Computed values

## loss of I from Al(CH$_{3}$CH(CH$_{2}$)CH$_{3}$)3I* to form Al(CH$_{3}$CH(CH$_{2}$)CH$_{3}$)3* + I* on the Al$_{3}$Sc(111) facet with a mixed aluminum–scandium top layer
optB88-vdW//rev-vdW-DF2 results
remark: the same calculation in rev-vdW-DF2 missed its lab check; an adsorbate has partly split
activation barrier from the adsorbed reactant: 0.19 eV

## quartz (silica) in No. 154, Pt substituting for Si, total magnetic moment 1 μB for q = -3 and 0 μB for q = -4
DFT-r2SCAN results
remark: one charge is never the lowest (negative U); an unsure charge correction; such values missed their lab check
relaxation energy (charge -3, from the geometry of charge -4): 1.28 eV
Huang Rhys factor (charge -3, from the geometry of charge -4): 36
effective phonon energy (charge -3, along the -3/-4 configuration coordinate): 28 meV
relaxation energy (charge -4, from the geometry of charge -3): 1.26 eV
Huang Rhys factor (charge -4, from the geometry of charge -3): 50
effective phonon energy (charge -4, along the -3/-4 configuration coordinate): 20 meV

## CH$_{3}$C(O)$_{2}$CHC(CH$_{3}$)O/Ir(211) adsorption system
RPBE//rev-vdW-DF2 results
remark: the same calculation in rev-vdW-DF2 missed its lab check
formation energy (against CH4(g), H2O(g) and H2(g)): 6.76 eV

## the gas-phase dissociative ionization e⁻ + Mo(OMe) → Mo⁺ + OCH3 + 2 e⁻
PBE0-D3(BJ)//ωB97X-D3(BJ) results
remark: not checked against measurements
thermochemical threshold energy at 0 K: 10.07 eV

## the gas-phase reaction cyclo[C(CH2CH3)(SiI3)CHCHCHCH] → EtCp + SiI3
optB88-vdW//PBE0-D3(BJ) results
remark: not checked against measurements
reaction enthalpy at 298 K: 233.4 kJ/mol

## bare Pt(111), inhibitor layer of (dimethylamino)trimethylsilane (bound by SiMe3(NMe2) → SiC5H14N* + ½ H2), 1.67 nm² cell, 0.6 molecules per nm²
r2SCAN+rVV10 results
work function: 4.70 eV

## clean (001)-oriented C54 TiSi$_{2}$ surface, C atom (in C6H7; bonded to H and 2 C, and to Ti of the surface; one of 4 alike) of reacted Pt(MeCp)Me3 (split into C3H9Pt (on Si and Ti) and C6H7 (on Ti)), adsorbate coverage of 0.64 per nm²
RPBE ΔSCF on r2SCAN+rVV10 geometries results
remark: its lab check passed, but had no case like this; the thin slab distorts; the surface is metastable, as it has a lower form; other products may be lower
core-level C 1s binding energy (from the Fermi level, calibrated to one measured line): 284.39 eV

## amorphous InGaZnO4, Ga atom (bonded to 4 O; 3.31 Å from the defect) at an O vacancy (charge +2; the missing O was bonded to 1 In, 1 Ga and 1 Zn; nearest metals Zn at 2.0 Å, Ga at 2.3 Å, In at 2.5 Å, Ga at 3.1 Å and Ga at 3.3 Å)
HSE06 on r2SCAN geometries results
remark: such values missed their lab check; a learned potential made the glass
quadrupole coupling C_Q of ⁷¹Ga: -14.2 MHz

## a-InGaZnO (In:Ga:Zn = 10:1:1), O atom (bonded to 4 In; 3.70 Å from the defect) at interstitial H (charge -1; as a hydroxyl; nearest metals In at 2.4 Å, In at 2.5 Å, In at 2.5 Å, In at 2.6 Å and In at 3.1 Å)
LAK on r2SCAN geometries results
remark: such values missed their lab check; a learned potential made the glass; it may ionize in a larger cell; metals trap two of the electrons, and in HSE06 such forms are almost never as stable as charge +1; includes a lasting rearrangement of the glass
quadrupole coupling C_Q of ¹⁷O: 2.03 MHz

## a-InGaZnO (In:Ga:Zn = 4:2:3), O atom (bonded to 3 In; 3.96 Å from the defect) at interstitial H (charge -1; as H on metal; nearest metals In at 1.8 Å, In at 2.2 Å, Zn at 2.4 Å, In at 2.5 Å and In at 3.1 Å)
LAK on r2SCAN geometries results
remark: such values missed their lab check; a learned potential made the glass; usually not the lowest form at this charge
quadrupole coupling C_Q of ¹⁷O: 4.67 MHz

## gas-phase dissociative ionization e⁻ + AuMe(PMe3) → Au(PMe3)⁺ + CH3 + 2 e⁻
r2SCAN-D4//ωB97X-D3(BJ) results
remark: not checked against measurements
thermochemical threshold energy at 0 K: 8.72 eV

## beta-Si3N4 in P63/m, Ag on Si's site, net spin 4 μB at charge +1 and 3 μB at charge 0
DFT-HSE06 results
remark: the spin is unsure; such values missed their lab check
emission width at 0 K (electron capture at charge +1): 0.46 eV

## I2 stacking fault on (0 0 0 1) with displacement vector 1/3[1 0 -1 0] in hcp Ru
RPBE results
remark: not checked against measurements
stacking fault energy: 0.593 J/m²

## 3C-silicon carbide, carbon divacancy (v$_{C}$–v$_{C}$), 3C polytype, charge +1, spin 1/2, about Cs symmetry, nucleus: Si with 2 C at 2.02 Å and 3 Si at 2.38 to 2.63 Å, 2.63 Å from the atom with the most spin
r2SCAN on HSE06 geometries results
net spin on the atom (in its Voronoi cell): 0.097 electrons

## magnesium oxide, C substituting for O, lowest formation energy configuration for each q
DFT-HSE06 results
remark: the supercell may bias an open shell's anisotropy; not checked against measurements
lowest principal value of the elastic dipole (positive if it expands the crystal) (charge -1, Fermi level at the valence band top): 6.2 eV
middle principal value of the elastic dipole (positive if it expands the crystal) (charge -1, Fermi level at the valence band top): 12.2 eV
highest principal value of the elastic dipole (positive if it expands the crystal) (charge -1, Fermi level at the valence band top): 12.2 eV

## rhodium in No. 225, free-standing (110) slab, 1.21 nm thick,, thickness 9 ML, temperature 300 K, current direction [1$\bar{1}$0]
PBEsol + non-self-consistent spin-orbit coupling on rescaled r2SCAN geometries results
remark: not checked against measurements; functionals differ widely on its moments
ballistic conductance per width (Fermi level shifted by -0.2 eV): 24.3 G₀/nm
ballistic conductance per width (Fermi level shifted by -0.1 eV): 25.3 G₀/nm
ballistic conductance per width (Fermi level shifted by +0.1 eV): 25.1 G₀/nm
ballistic conductance per width (Fermi level shifted by +0.2 eV): 26.2 G₀/nm

## Sn_i in a-SiCN:H ([H] = 39 at.%), averaged over the lowest-energy site in each cell
PBEsol on r2SCAN geometries results
remark: not checked against measurements; the glass is a bond-switching model
transition level above valence band (+2/0): 0.84 eV

## gas-phase dissociation MgCp(SMe)⁻ → Mg(SMe)⁻ + Cp
ωB97M-V//ωB97X-D3(BJ) results
remark: not checked against measurements
dissociation energy at 0 K: 2.35 eV

## gaseous OsOCl3, name: trichlorooxoosmium
binary-encounter-Bethe (BEB) theory on Hartree-Fock orbitals with an ωB97M-V threshold results
remark: not checked against measurements; Hartree-Fock's electronic state may differ from DFT's
total electron-impact ionization cross section at 10 eV: 0.0187 Å²
total electron-impact ionization cross section at 12 eV: 0.157 Å²
total electron-impact ionization cross section at 15 eV: 1.11 Å²
total electron-impact ionization cross section at 20 eV: 4.14 Å²
total electron-impact ionization cross section at 30 eV: 8.76 Å²
total electron-impact ionization cross section at 50 eV: 12.8 Å²

## gaseous CdMe, name: methylcadmium
ωB97X-D3(BJ) results
Cd-C distance: 2.223 Å

## SiFN(CH$_{3}$)$_{2}$ on the mixed cobalt/silicon-terminated CoSi (100) surface
r2SCAN+rVV10//rev-vdW-DF2 results
remark: the same calculation in rev-vdW-DF2 missed its lab check; the slab's lower magnetic state isn't used
formation energy (against CH4(g), NH3(g), SiH4(g), HF(g) and H2(g)): -1.19 eV

## hydrogen interstitial (H_i) in amorphous In-Zn oxide with In:Zn = 1:5
DFT-HSE06 results
remark: a learned potential made the glass; not checked against measurements; the RPA puts such levels lower in energy
standard deviation over sites of the transition level (+1/-1, counting only the hydride at -1): 0.24 eV

## InGaZnO4 (R3m) with Hf on 6.25% of the In sites (7.7×10²⁰ cm⁻³), crystal with Ga and Zn in separate layers, periodic array of neutral dopants, at the undoped r2SCAN lattice, site symmetry 3m, no spin-orbit coupling
DFT-r2SCAN results
remark: the same calculation in HSE06 missed its lab check; another form is close in energy, and other methods may prefer it
calculated change in the band gap on doping (between the host-like band edges): 0.021 eV

## amorphous oxide of Ga and Zn in the atomic ratio 2:1, Ga atom (bonded to 5 O; 2.88 Å from the defect) at interstitial H (charge -1; as a hydroxyl; nearest metals Ga at 2.4 Å, Zn at 2.4 Å, Ga at 2.7 Å, Ga at 2.9 Å and Ga at 2.9 Å)
DFT-r2SCAN results
remark: not checked against measurements; a learned potential made the glass; metals trap two of the electrons, and in HSE06 such forms are almost never as stable as charge +1; includes a lasting rearrangement of the glass; without the cell's charged background, about 0.2 eV higher per unit of positive charge; with the core hole its sign may differ
initial-state Ga 1s binding-energy shift (relative to its element's mean in the defect-free film): 0.09 eV
initial-state Ga 1s binding-energy shift (relative to the same atom without the defect): 0.13 eV